Calculated properties

Compound & Space group & Method & Result \\
\hline
orthorhombic Y-Co-Al compound Y11Co4Al9 & Cmmm & r2SCAN & nearest neighbours (Y–Co) 2.70 Å; nearest neighbours (Co–Al) 2.75 Å; nearest neighbours (Y–Al) 3.06 Å \\
monoclinic Ba3As4O & P21/c & r²SCAN+rVV10 & nearest neighbours (As–As) 2.43 Å; nearest neighbours (Ba–O) 2.44 Å \\
rhombohedral potassium sodium cadmium bromide (KNaCd2Br6) & R3 & r²SCAN+rVV10 & nearest neighbours (Cd–Br) 2.74 Å; nearest neighbours (Na–Br) 2.99 Å; nearest neighbours (K–Br) 3.13 Å \\
triclinic C10H10N2O3 & P-1 & r²SCAN+rVV10 & nearest neighbours (H–O) 0.98 Å; nearest neighbours (H–N) 1.02 Å; nearest neighbours (C–H) 1.08 Å; nearest neighbours (C–O) 1.25 Å; nearest neighbours (C–N) 1.33 Å; nearest neighbours (C–C) 1.37 Å \\
hexagonal Sr-La-Zn compound Sr2LaZn6 & P6/mmm & r2SCAN & nearest neighbours (Zn–Zn) 2.60 Å; nearest neighbours (La–Zn) 3.32 Å; nearest neighbours (Sr–Zn) 3.32 Å \\
Pt6Cu3Al & P21/m & r2SCAN & nearest neighbours (Pt–Cu) 2.59 Å; nearest neighbours (Pt–Al) 2.62 Å; nearest neighbours (Pt–Pt) 2.68 Å \\
orthorhombic Sc5Sb2P & Pnma & r2SCAN & nearest neighbours (Sc–P) 2.55 Å; nearest neighbours (Sc–Sb) 2.91 Å \\
monoclinic Pd2TeSe3 & C2/m & r²SCAN+rVV10 & nearest neighbours (Pd–Se) 2.53 Å; nearest neighbours (Pd–Te) 2.65 Å \\